Calculations on TiZrSr2O6 (No. 38) with DFT (PBEsol) yield an atomic volume of 13.2 A^3/atom.
Calculations on InYAl2N4 (Cm) with HSE06@PBE yield a theoretical Eg^dir of 3.053 eV.
With PBE+D3(BJ), we obtain for VSn2Se6 (P-3m1) (+1.12% shear strain between [11-20] and [0001]) a density of states N(E) averaged over approximately EF ± 0.2 eV of 0.365 states/eV per atom, a spin polarization around the Fermi energy of 69.03 %, a largest on-site spin moment of 1.451 μB, an E_strained − E_unstrained of 0.112 meV/atom and a stress in shear of 0.136 GPa.
With r2SCAN0, we obtain for GeSSe (No. 7) (remark: doubtful: it includes the strain energy of another functional's geometry) a configurational energy (I212121 ordering taken as zero) of 0.328 meV/atom.